Computed values

According to r2SCAN+rVV10, tetrakis(dimethylamido)hafnium adsorbed on a full inhibitor layer of hexafluoroacetylacetone (enol) (bound by Hhfac → C5HO2F6* + ½ H2; 2.0 per nm²) on bare W(110) (1.48 nm² cell) (remark: not checked against measurements) has an energy change on adsorption of the intact molecule (negative if bound) of -1.08 eV.